## CuIn6Sr (P4/mmm)
DFT (r2SCAN) results
Sr 4d partial density of states at the Fermi level per eV per Sr atom: 0.23
Cu 3d partial density of states at the Fermi level per eV per Cu atom: 0.045
In 5s partial density of states at the Fermi level per eV per In atom: 0.057
In 5p partial density of states at the Fermi level per eV per In atom: 0.20

## AuGaMg4 (P4/mmm)
DFT (r2SCAN) results
Au 5d partial density of states at the Fermi level per eV per Au atom: 0.026
Ga 4s partial density of states at the Fermi level per eV per Ga atom: 0.048
Ga 4p partial density of states at the Fermi level per eV per Ga atom: 1.08

## NiSe2Te (R-3m)
DFT (r2SCAN) results
Ni 3d partial density of states at the Fermi level per eV per Ni atom: 0.40
Te 5s partial density of states at the Fermi level per eV per Te atom: 0.026
Te 5p partial density of states at the Fermi level per eV per Te atom: 0.90
Se 4p partial density of states at the Fermi level per eV per Se atom: 0.34

## PdPtScZr (F-43m)
DFT (r2SCAN) results
Sc 3d partial density of states at the Fermi level per eV per Sc atom: 0.78
Zr 4d partial density of states at the Fermi level per eV per Zr atom: 1.23
Pd 4d partial density of states at the Fermi level per eV per Pd atom: 0.28
Pt 5d partial density of states at the Fermi level per eV per Pt atom: 0.29

## AgCuZn2 (P4/mmm)
DFT (r2SCAN) results
Cu 3d partial density of states at the Fermi level per eV per Cu atom: 0.068
Ag 4d partial density of states at the Fermi level per eV per Ag atom: 0.037
Zn 3d partial density of states at the Fermi level per eV per Zn atom: 0.005

## Al3Ir (Cmcm)
DFT (r2SCAN) results
Ir 5d partial density of states at the Fermi level per eV per Ir atom: 0.24
Al 3p partial density of states at the Fermi level per eV per Al atom: 0.12

## HfIr2Zn (Fm-3m)
DFT (r2SCAN) results
Hf 5d partial density of states at the Fermi level per eV per Hf atom: 0.062
Ir 5d partial density of states at the Fermi level per eV per Ir atom: 0.099
Zn 3d partial density of states at the Fermi level per eV per Zn atom: 0.002

## Hf6FePt2 (Amm2)
DFT (r2SCAN) results
Hf 5d partial density of states at the Fermi level per eV per Hf atom: 0.91
Fe 3d partial density of states at the Fermi level per eV per Fe atom: 0.49
Pt 5d partial density of states at the Fermi level per eV per Pt atom: 0.20